First-principles data

## hexagonal YMgGa in P-62m, No. 189, (10-10) surface, Mg-terminated, with Ga beneath
r2SCAN meta-GGA results
work function: 3.86 eV

## tetragonal NpAu2Si2 in I4/mmm, No. 139, (001) surface, terminated by half a layer of Au, with Si beneath
r2SCAN meta-GGA results
work function: 4.28 eV

## orthorhombic Y2Al in Pnma, No. 62, (100) surface, Y-terminated, with Al beneath
r2SCAN meta-GGA results
work function: 3.34 eV

## Ni2VSn in C2/m, (31-1) surface, ending in Ni2VSn over Ni2VSn
r2SCAN meta-GGA results
work function: 4.44 eV

## tetragonal Pt8In2As in P4/mmm, No. 123, (100) surface, Pt5As-terminated, with Pt3In2 beneath
r2SCAN meta-GGA results
work function: 5.34 eV

## C14 WBe2 in P63/mmc, (0001) surface, ending in W over Be
r2SCAN meta-GGA results
work function: 4.17 eV

## tetragonal Sc2V3Si4 in P41212, No. 92, (001) surface, V-terminated, with Sc beneath
r2SCAN meta-GGA results
work function: 3.57 eV

## tetragonal Fe6AlGe in P4/mmm, No. 123, (100) surface, Fe2AlGe-terminated, with 4 Fe beneath
r2SCAN meta-GGA results
work function: 4.56 eV

## cubic ZrRu3C in Pm-3m, No. 221, (111) surface, terminated by half a layer of C, with ZrRu3 beneath
r2SCAN meta-GGA results
work function: 5.01 eV

## tetragonal LaNiRuSi2 in I-4m2, No. 119, (001) surface, La-terminated, with Si beneath
r2SCAN meta-GGA results
work function: 2.42 eV

## fcc neptunium dihydride, (111) surface, H-terminated, with Np beneath
r2SCAN meta-GGA results
work function: 2.48 eV

## elemental silicon-III, (110) surface, Si-terminated, with 2 Si beneath
r2SCAN meta-GGA results
work function: 4.75 eV
experiment: Si (Fd-3m): work function 4.7 eV (single crystal, (110) face, clean reconstructed surface)

## hexagonal Y10Ga3Sb3 in P-62m, No. 189, (10-11) surface, terminated by half a layer of YGa, with YSb beneath
r2SCAN meta-GGA results
work function: 3.19 eV

## triclinic CuCr2O6 in P-1, No. 2, (01-1) surface, O-terminated, with Cr beneath
r2SCAN meta-GGA results
work function: 6.49 eV

## trigonal Pt2Al3 in P-3m1, No. 164, (10-10) surface, PtAl-terminated, with PtAl beneath
r2SCAN meta-GGA results
work function: 4.50 eV

## hexagonal Ti3Fe2Ga3 in P-62m, No. 189, (0001) surface, terminated by 3 Ti, with Fe2Ga3 beneath
r2SCAN meta-GGA results
work function: 3.18 eV

## rhombohedral Pd3Tl2S2 in R-3m, No. 166, (01-12) surface, S-terminated, with 2 Pd beneath
r2SCAN meta-GGA results
work function: 5.58 eV

## rhombohedral Ti3Bi2 in R-3m, No. 166, (0001) surface, Bi-terminated, with 3 Ti beneath
r2SCAN meta-GGA results
work function: 3.72 eV

## triclinic CuV6O15 in P-1, No. 2, (001) surface, terminated by half a layer of O, with 2 V, O, O, O, O, O, O, O, O, 2 V, Cu, 2 O, 2 O, 2 O, 2 V and V2O2 beneath
r2SCAN meta-GGA results
work function: 7.10 eV

## rhombohedral NaVS2 in R3m, No. 160, (10-11) surface, S-terminated, with Na and V beneath
r2SCAN meta-GGA results
work function: 3.88 eV

## tetragonal CeRh2P2 in P4/nmm, No. 129, (001) surface, terminated by half a layer of P, with 2 Rh beneath
r2SCAN meta-GGA results
work function: 4.73 eV

## cubic TaMnFeAl in F-43m, No. 216, (100) surface, TaAl-terminated, with MnFe beneath
r2SCAN meta-GGA results
work function: 3.97 eV

## Sc2RhCuGa4 in Amm2, (102) surface, ending in half a plane of Sc over Ga
r2SCAN meta-GGA results
work function: 4.14 eV

## tetragonal Pt2CuIn in P4/mmm, No. 123, (100) surface, PtCu-terminated, with PtIn beneath
r2SCAN meta-GGA results
work function: 4.93 eV

## tetragonal KEuCu2Te4 in P4mm, No. 99, (001) surface, K-terminated, with Te beneath
r²SCAN+rVV10 results
work function: 1.65 eV

## tetragonal Eu5Sn3H in I4/mcm, No. 140, (001) surface, EuSn2-terminated, with 2 Eu beneath
r2SCAN meta-GGA results
work function: 3.55 eV

## TbTc2 in P63/mmc, (10-11) surface, ending in Tc over TbTc
r2SCAN meta-GGA results
work function: 3.08 eV

## hexagonal TaCr2 in P63/mmc, No. 194, (0001) surface, Ta-terminated, with Cr beneath
r2SCAN meta-GGA results
work function: 4.39 eV

## tetragonal Ba2Sc2Bi2S in I4/mmm, No. 139, (001) surface, Ba-terminated, with Bi beneath
r²SCAN+rVV10 results
work function: 1.97 eV

## tetragonal ErTiSi in P4/nmm, No. 129, (101) surface, Er-terminated, with Er beneath
r2SCAN meta-GGA results
work function: 3.24 eV

## monoclinic HgIn4Te2Se in P2/m, No. 10, (001) surface, terminated by 2 In, with TeSe beneath
r²SCAN+rVV10 results
work function: 4.28 eV

## monoclinic Y4Co4Ga in C2/m, No. 12, (001) surface, YCo-terminated, with Y beneath
r2SCAN meta-GGA results
work function: 3.18 eV